Computed values

1. tetragonal Ga₄Na in I4/mmm, (100)-oriented surface, 4.2 Å film: DFT-PBEsol work function 3.67 eV
2. ZrB₂, slab cut parallel to the (112̄0) plane, about 9 Å thick, with Nb for the outermost Zr: DFT-PBE work function 4.77 eV
3. orthorhombic ThGe₂ in Cmmm, (100)-oriented surface, 8.0 Å film: DFT-PBEsol work function 4.02 eV
4. Mg3Cd in P63/mmc, (0001) surface, 5.1 Å film: DFT-PBEsol work function 3.83 eV
5. Bi2Te3-type In₂Te₃, two-dimensional (2D) nanosheet, 3 layers: DFT (LDA) work function 5.43 eV
6. hexagonal WSiC₂ in P6₃mc, (112̄0)-oriented surface, 6.2 Å film: DFT-PBE work function 4.72 eV
7. WTe₂, point defect Sb_Te in a sheet, under +1% of biaxial strain in its plane, 7.14% Sb: DFT-PBEsol (remark: doubtful) work function 4.85 eV
8. hexagonal PbTi₃ in P6₃/mmc, (0001)-oriented surface, 9.5 Å film: r²SCAN+rVV10 work function 4.32 eV
9. β-Co, (110)-oriented surface, 7.4 Å film: DFT-PBEsol work function 4.47 eV [observed: Co (fcc, Fm-3m): work function 5 eV]
10. orthorhombic PtRuMn₂P₂ in Pmn2₁, (100)-oriented surface, 3.6 Å film: DFT-PBEsol work function 4.61 eV
11. CuSe, slab cut parallel to the (110) plane, about 8 Å thick, with Te for the outermost Se: DFT-r2SCAN work function 5.26 eV
12. HfWN2 in P-6m2, (11-20) surface, 5.9 Å film: DFT-PBE work function 4.12 eV